LAK with a full core hole on r2SCAN geometries run on a-In–Ga–Zn–O with cation ratio In:Ga:Zn = 3:2:1, O atom (neighbours In at 2.23 Å (which has 5 O), In at 2.24 Å (6 O), In at 2.28 Å (6 O), In at 2.33 Å (5 O)), defect-free, quenched sample 1, 1 eV broadening, energy scale calibrated to ZnO's measured peak (remark: not checked against measurements; a learned potential made the glass) finished: O K-edge XAS peak cross-section (1st of 3 peaks) = 0.94 Mb, absolute height of the 2nd of 3 peaks in the oxygen K-edge absorption spectrum = 0.94 Mb, peak absorption cross section σ_peak at the oxygen K edge (3rd peak out of 3) = 0.35 Mb
PBEsol run on HfO2:Sc (Pca2₁, 6.25% cation-site substitution, 1.56% of O sites vacant for charge balance), (001) film at -2% biaxial strain, one quasi-random Hf30Sc2O63 cell, uniform polarization reversal with the polar and spacer layers swapping roles (remark: not checked against measurements) finished: polarization switching barrier = 67.2 meV per formula unit, energy of the switched state relative to the initial state, with the dopant sites unchanged = 17.7 meV per formula unit, spontaneous polarisation along c, taken as half the switched charge = 55.9 μC/cm²
PBEsol on HSE06 geometries run on monoclinic HfO2 (space group P21/c, no. 14), fluorine–niobium complex (F(O)–Nb(Hf)), charge -1, spin 1/2, on the O site with 3 Hf at a mean 2.08 Å, about C1 symmetry, nucleus: Hf with 7 O at 2.01 to 2.29 Å, 4.01 Å from the atom with the most spin (remark: this charge is never the stable one) finished: net spin within the atom's Voronoi cell = 0.004 electrons
ωB97M-V//ωB97X-D3(BJ) run on gas-phase dissociation CrCp(OH)⁻ → Cr(OH)⁻ + Cp (remark: not checked against measurements) finished: reaction energy for dissociation at 0 K = 3.07 eV
r2SCAN+rVV10 run on clean InAs(001)-β2(2×4), neutral C atom on As's site, 2.96 nm² cell (remark: this method missed its lab check; a carrier lies partly on the slab's underside; may include the trapping of the dopant's carrier) finished: segregation energy L7 → L1 (negative = favourable) = -0.06 eV, segregation energy from the seventh atomic layer to the third atomic layer (a fourfold site) (negative if favourable) = -0.28 eV, segregation energy from the seventh atomic layer to the third atomic layer (a threefold site next to one anion) (negative if favourable) = -0.06 eV, segregation energy from layer 7 to layer 5, negative if favored = -0.15 eV
harmonic transition-state theory on r2SCAN+rVV10//rev-vdW-DF2 run on reaction Rh(acac)(cod)* → Rh(cyclo[CCH2CH2CHCHCH2CH2CH])(acac)* + H* on Rh(211) precovered with 5.6 Al per nm², 1.78 nm² cell, acac: acetylacetonate, cod: 1,5-cyclooctadiene (remark: the same calculation in rev-vdW-DF2 missed its lab check on clean surfaces' barriers; the slab's lower magnetic state isn't used; may be too fast, as any rise to the separated fragments isn't counted) finished: log10 of the fraction of gas-phase collisions with the surface that lead to reaction at 300 °C = 0.0
RPBE//rev-vdW-DF2 run on SiH3SiHSiH3 adsorbed on Ru/Si-terminated CsCl-type RuSi(110) precovered with 7.2 Cl per nm², 0.97 nm² cell (remark: the same calculation in rev-vdW-DF2 missed its lab check on clean surfaces; the surface itself rearranges; the layer rearranges into a higher form than its reference, and a lower one may exist; an adsorbate has partly split; an adsorbed state may be short-lived) finished: formation energy w.r.t. SiH4(g) + H2(g) = -0.05 eV
r2SCAN run on amorphous In-Zn oxide (In:Zn = 5:1), O atom (bonded to 3 In; 3.80 Å from the defect) at an O vacancy (charge 0; the missing O was bonded to 3 In; nearest metals In at 1.8 Å, In at 1.9 Å, In at 2.4 Å, Zn at 3.0 Å and In at 3.8 Å) (remark: such values missed their lab check; a learned potential made the glass) finished: electric quadrupole coupling constant C_Q of the O-17 nucleus = 2.85 MHz, asymmetry η_Q of the quadrupole coupling tensor = 0.82
r2SCAN+rVV10 + harmonic transition-state theory on rescaled rev-vdW-DF2 geometries and vibrations run on inward diffusion of H at the Al-terminated NiAl(100) surface, the most weakly bound atom of an adsorbed layer of 10.6 H atoms/nm² (7 per cell), with the others left on the surface, from its most stable site on the surface to that up to 2.15 Å deep, no tunneling (remark: not checked against measurements) finished: base-10 logarithm of the rate constant in s⁻¹ at 200 °C = 5.0, base-10 logarithm of the rate constant in s⁻¹ at 300 °C = 6.3, base-10 logarithm of the rate constant in s⁻¹ at 400 °C = 7.3
r2SCAN run on O interstitial (O_i) near the interface, o-Hf0.5Zr0.5O2(100) on a-SiO2, 0.4 Å into the orthorhombic Hf0.5Zr0.5O2 from interface 1, bonded to 1 Hf + 2 O at charge +2, bonded to 1 Hf + 1 Si + 1 Zr at charge -2, Fermi level at the VBM of orthorhombic Hf0.5Zr0.5O2, against O2 molecules (remark: one site in one model; the defect moves or rebonds away from this site; not checked against measurements) finished: E_f (q = 0) = 0.97 eV, E_f (q = -1) = 2.63 eV, E_f (q = -2) = 3.47 eV
r2SCAN+rVV10 run on bare InP(110) following bromine adsorption, 1.4 × 10¹⁴ cm⁻² Br added, 1.47 nm² cell (remark: this method missed its lab check on level shifts) finished: E_vac(modified) − E_vac(unmodified), each relative to the potential deep in the slab = 0.38 eV
r2SCAN+rVV10 run on Ge(110), with one H on each top Ge atom, etch step (*Ge)(*GeH)2Ge(OH) + H2O(g) + H2O(g) → (*Ge)(*GeH)Ge(OH)2 + *GeH2 + H2O(g) (H2O breaking the Ge-Ge chain bond, with a second H2O as the proton's relay), 1.36 nm² cell (remark: its k-points omit Γ, so the gap may be too wide) finished: position of the slab's highest filled level prior to reaction, with the vacuum level set to zero = -5.13 eV, position of the slab's lowest empty level prior to reaction, with the vacuum level set to zero = -3.00 eV, position of the slab's highest occupied electronic level after the step and loss of any gaseous product (vacuum level set to zero) = -5.03 eV
rev-vdW-DF2//r2SCAN+rVV10 run on α-AlF3(01-12) at its sixfold site, reaction Al(CH3COO)2* + F* + CH3COOH(g) → Al(CH3COO)3* + HF(g) at a top Al atom (originally bonded to 6 F), 1.92 nm² cell (remark: not checked against measurements; a state may be metastable) finished: reaction energy of ligand uptake = 0.25 eV
ωB97M-V//ωB97X-D3(BJ) run on gas-phase dissociation WHEt5 → WEt5 + H (remark: not checked against measurements) finished: bond cleavage energy at 0 K = 2.14 eV
DD-PBE0 on HSE06 geometries run on ordered Hf0.5Zr0.5O2 (space group Pc, no. 7), oxygen-site sulfur, polar orthorhombic phase, Hf and Zr in alternate (001) planes, charge +1, spin 1/2, on the O site with 2 Hf and 1 Zr at a mean 2.11 Å, about C1 symmetry, nucleus: S with 2 Hf at 2.37 to 2.47 Å, 1 Zr at 2.50 Å and 2 O at 2.60 to 2.65 Å, part of the defect and with the most spin (remark: this charge is never the stable one; the isotropic part lacks core polarization) finished: isotropic ³³S hyperfine constant = 23.1 MHz, ³³S axial hyperfine coupling constant b (where A∥ = a + 2b) = 68.5 MHz
HSE06 run on monoclinic ZrO2 (space group P21/c, no. 14), oxygen-site selenium, on the O site with 4 Zr neighbours at a mean 2.21 Å, net spin 1 μB at charge +5 and 0 μB at charge +4 (remark: it has rearranged away from the named sites; one charge is never the lowest (negative U); an unsure charge correction; the host also self-traps holes; such energies were too low in their lab check) finished: Franck-Condon photoionization energy for hole release from charge +5 = 1.22 eV
r2SCAN+rVV10 run on Cl/O/W(110) (7.1 Cl nm⁻² adsorbed after ½ ML O in threefold hollows with 2×1 order), reaction Cl(g) → Cl(surface), 1.13 nm² cell (remark: this method missed its lab check; a rebuilt layer, which a real surface needn't reach) finished: coverage-averaged reaction energy, 0 → this coverage = -3.50 eV
r2SCAN+rVV10 run on amorphous InGaZnO4 with 6.9 OH/nm², band of the symmetric Al-C stretch of CH3 bonded to Al (mixed with the rock of CH3 bonded to Al; one mode per cell) at the reacting site before the step O-H* + O-AlMe2* → (O)2AlMe* + CH4 (earlier: AlMe3 monomer binds at O-H and loses Me as CH4), 1.2 nm² cell (remark: one small patch, and a learned potential made the glass) finished: average length of the stretching bonds = 1.966 angstrom
HSE06 band edges on the r2SCAN+rVV10 line-up run on short-circuited Ag(111)/ZrO2(111)/Ag(111) capacitor with the film in the ferroelectric Pca2_1 phase, 6 cation planes thick, fcc Ag strained to fit the film, abrupt single-domain model, polarization counted from cubic fluorite (remark: this method missed its lab check; the electrode is strained by up to 6.2%) finished: n-type SBH (polarization away from the interface) = 2.05 eV, electron barrier height for polarization directed toward the interface = 1.57 eV, hole Schottky barrier height with polarization pointing away from the interface = 3.50 eV, p-type SBH (polarization into the interface) = 3.98 eV
RPBE run on NO adsorbed on bare Cu(100), coverage 0.99 per nm², intact (remark: the same calculation in r2SCAN+rVV10 missed its lab check) finished: E_ads (negative for stable adsorption) = -0.82 eV
BEEF-vdW on rescaled rev-vdW-DF2 geometries run on Mo substituting for one Ti atom 4.6 Å beneath the Si/Ti-terminated (131) surface of C54 TiSi2, axes a < b < c (remark: the same calculation in rev-vdW-DF2 missed its lab check on pure metals) finished: Mo_Ti defect formation energy with chemical potentials from solid Mo and solid Ti = 0.13 eV
binary-encounter-Bethe (BEB) theory on G0W0 levels//ωB97X-D3(BJ) run on gaseous P(OMe)3, name: trimethoxyphosphine (remark: not checked against measurements) finished: incident electron energy at maximum ionization cross section = 81 eV
PBEsol on r2SCAN geometries run on Pd2Si (space group P-62m, no. 189), lanthanum diffusion by exchange with a vacancy, on Pd's site, paired with a vacancy of Pd, rich limits set by the pure elements or spontaneous vacancies, ignoring other compounds (remark: the same calculation in r2SCAN missed its lab check; the whole cell distorts, so it may depend on the cell's size; diffusion in real samples may be far faster) finished: activation energy for diffusion including vacancy formation in the palladium-rich limit = 2.61 eV, activation energy for diffusion including vacancy formation in the silicon-rich limit = 1.46 eV
r2SCAN+rVV10 run on α-cristobalite SiO2(101) surface with 4.9 single silanol groups/nm², reaction O-Ge(OEt)3* + Te(SiMe3)2 → O-Ge(OEt)2(Te(SiMe3))* + SiMe3(OEt) (ligand swap with a co-reactant; following O-H* + Ge(OEt)4 → O-Ge(OEt)3* + EtOH; the grafted Ge is bonded to one O of the surface), 1.63 nm² cell (remark: not checked against measurements) finished: activation energy E_a measured from the adsorbed state = 1.34 eV, energy of the transition state with respect to the infinitely separated reactants = 0.66 eV, reverse barrier height measured from the adsorbed product state = 2.06 eV, largest energy rise from any state to any later state along the reaction coordinate, including product desorption = 1.34 eV